First-principles data

With DFT-PBEsol, we obtain for a neutral missing carbon atom in perovskite Ti3AlC (40-atom supercell) a DOS within ~0.4 eV of E_F of 0.747 states/eV per atom.
With optB88-vdW, we obtain for sulfur-site antimony (3-fold site) in trigonal Ge3C2S2 in P3, No. 143 (1 out of 8) a DOS within ~0.4 eV of E_F of 0.138 states/eV per atom.
With DFT (r2SCAN), we obtain for a neutral missing zinc atom (site 3 of 3) in hexagonal CdZn5 in P-6m2, No. 187 (24-atom supercell) a DOS within ~0.4 eV of E_F of 0.243 states/eV per atom.
With DFT (r2SCAN), we obtain for rhombohedral Mg4InSb in R-3m, No. 166 a DOS within ~0.4 eV of E_F of 0.180 states/eV per atom.
Calculations on the neutral hydrogen interstitial in monoclinic HfZr7N8 in C2/m, No. 12 (32-atom supercell) with DFT (LDA) yield a DOS within ~0.4 eV of E_F of 0.319 states/eV per atom.
With DFT (r2SCAN), we obtain for silicon-site aluminum (site 3 of 3) in trigonal MoSi3C4 in P3m1, No. 156 (1 out of 12) (remark: doubtful: the average over energy may be far from the value at the Fermi level itself, and can even change the other way) a DOS within ~0.4 eV of E_F of 0.267 states/eV per atom.
Calculations on a neutral Mo vacancy (site 2 of 2) in TiMo3S8 in P-6m2 (36-atom cell) with LAK yield a DOS within ~0.4 eV of E_F of 0.349 states/eV per atom.
Calculations on rhombohedral Zr5C2N3 in R-3m, No. 166 with DFT-PBE yield a DOS within ~0.4 eV of E_F of 0.264 states/eV per atom.